We ran MACE-MPA-0 (machine-learned potential) on the (11-20) facet of CuNiBa2 (No. 160) (6.4-Å-thick slab) and found that its surface energy per unit area is 0.41 J m-2.